K2NaLiCu4Se4 (C2/m) by GGA-PBEsol (remark: doubtful: the gap is so narrow that the bands may be inverted) → CBM effective mass 0.05 mₑ